First-principles data

formula	case	method	remark	result
(CH₃)₃CN dissociation step Mo((CH₃)₃CN)2(N(CH₃)₂)2* → Mo((CH₃)₃CN)(N(CH₃)₂)2* + (CH₃)₃CN* on Mo(321), CO precoverage 5.4 nm⁻²	supercell area of 1.67 nm²	harmonic transition-state theory on rev-vdW-DF2	this method missed its lab check on clean surfaces' barriers; the barrier may be far too high, as the path may not begin at the reactant's lowest pose; the layer rearranges into a higher form than its reference, and a lower one may exist; may be too fast, as any rise to the separated fragments isn't counted	decadic logarithm of the forward rate coefficient in s⁻¹ at 200 °C 5.7; decadic logarithm of the forward rate coefficient in s⁻¹ at 300 °C 6.6; decadic logarithm of the forward rate coefficient in s⁻¹ at 400 °C 7.3; log₁₀ of the reaction probability per gas-surface collision at 300 °C, without blocking by the layer 0.0
polar orthorhombic (Pca21) HfO2 with La on 6.25% of the cation sites and compensating vacancies on 1.56% of the O sites, with the dopants filling adjacent cation planes in turn, normal to the polar phase's c axis	stress-free, Hf30La2O63 cell	hybrid DFT (HSE06)	not checked against measurements	computed E_gap (counting any defect levels) 4.8 eV